{"compound": "reaction AlI* → Al* + I* on Al-terminated D023-ZrAl3(110)", "method": "rev-vdW-DF2", "r(Al···I) of the scissile bond in the transition structure [Å]": 3.12, "imaginary frequency of the transition state (magnitude, rigid slab) [cm^-1]": 27, "q_Bader(ads) at the TS [e]": -0.53, "zero-point energy correction to the forward activation energy [eV]": -0.01}
{"compound": "reaction Ti(N(CH3)2)3(Cp)* + H* → Ti(N(CH3)2)2(Cp)* + HN(CH3)2* on Si/Ti-terminated C54-TiSi2(131) (axes a < b < c)", "method": "r²SCAN+rVV10//rev-vdW-DF2", "remark": "the same calculation in rev-vdW-DF2 missed its lab check; an adsorbate's ring lies on the surface, and has nearly left its metal; only an estimate, as no saddle converged", "Ea relative to separately adsorbed reactants [eV]": 1.01}
{"compound": "elementary step CH₃C(CH₂)N* → CH₂C(CH₂)N* + H* on the Al/Cu-terminated η2-CuAl(001) surface, with cell axes ordered b < c < a", "method": "harmonic transition-state theory on RPBE//rev-vdW-DF2", "remark": "the barrier may be too low, as DFT didn't follow the whole path", "200 °C forward rate constant, log10(k/s⁻¹)": 0.8, "300 °C forward rate constant, log10(k/s⁻¹)": 2.9, "400 °C forward rate constant, log10(k/s⁻¹)": 4.3, "base-10 logarithm of the per-site reverse rate constant in s⁻¹ at 300 °C and unit coverages": 5.7}
{"compound": "Ru(0001), with a quarter layer of O in hcp hollows (2×2)", "system": "Zn atom (bonded to 2 C, and to Ru of the surface) of intact adsorbed ZnEt2, coverage 0.57 per nm²", "method": "r²SCAN ΔSCF on r²SCAN+rVV10 geometries", "remark": "its lab check passed, but had no case like this; its calibration, in a metal, may not carry over; at best metastable, as a reacted form is lower", "Zn 2p3/2 BE (vs. EF, one-point calibration to experiment) [eV]": 1021.33}
{"compound": "intermediate of the gas-phase ligand exchange MoCp2Cl2 + SiH3N(CH3)2 → Mo(N(CH3)2)Cp2Cl + SiH3Cl", "system": "singlet, whose only reacting bonds are the old Si-N and the new Mo-N", "method": "ωB97M-V//ωB97X-D3(BJ)", "remark": "not checked against measurements", "H(298 K) − ΣH(free reactants, 298 K) [kJ/mol]": 62.1}
{"compound": "α-cristobalite SiO₂(101) with a single-silanol density of 4.9 nm⁻²", "system": "reaction O-Si(SiCl3)(OH)2* + H2O → O-Si(OH)3* + SiHCl3 (co-reactant's ligand exchange; following O-H* + Si2Cl6 → O-Si(SiCl3)Cl2* + HCl and then O-Si(SiCl3)Cl2* + H2O → O-Si(SiCl3)Cl(OH)* + HCl and then O-Si(SiCl3)Cl(OH)* + H2O → O-Si(SiCl3)(OH)2* + HCl; the grafted Si is bonded to one O of the surface; SiCl3 = trichlorosilyl), 1.63 nm² cell", "method": "rev-vdW-DF2//r²SCAN+rVV10", "remark": "r2SCAN+rVV10 missed its lab check on barriers; a higher saddle may lie on the way", "E(TS) − E(adsorbed reactants) [eV]": 1.06, "ETS relative to the separated reactants [eV]": 0.31, "Ea,rev (from adsorbed products) [eV]": 1.68}
{"compound": "GaN", "system": "vacancy–As complex (VN–AsN), net spin 0 μB at charge +1 and 1 μB at charge 0, in a metastable form at charge +1", "method": "HSE06", "remark": "such values missed their lab check", "reorganization energy in charge state +1, from the optimized geometry of charge state 0 [eV]": 0.76, "HR factor, q = +1, starting at the q = 0 geometry": 28, "effective vibrational energy ħΩ of the charge +1 state along the +1/0 configuration coordinate [meV]": 23, "reorganization energy in charge state 0, from the optimized geometry of charge state +1 [eV]": 0.73, "HR factor, q = 0, starting at the q = +1 geometry": 26, "effective vibrational energy ħΩ of the charge 0 state along the +1/0 configuration coordinate [meV]": 24}
{"compound": "reaction Hf(NH2)Cp2Cl2* → HfCp2(NH)Cl2* + H* on Hf/N-terminated HfN(100)", "method": "rev-vdW-DF2", "remark": "this method puts whole depositions too far uphill; an adsorbate's ring lies on the surface, and has nearly left its metal", "reaction energy relative to isolated adsorbed species, without coadsorbate interactions [eV]": 0.06}